Calculated properties

| Crystal | Symmetry | Method | Result |
|---|---|---|---|
| La2YTe4 | No. 74 | r2SCAN+rVV10 | electric field gradient Vzz at Y -2.68 ×10²¹ V/m²; ηQ(Y) 0.04 |
| ScRh3 | P63/mmc | DFT-r2SCAN | DOS at EF 0.61 per eV per atom |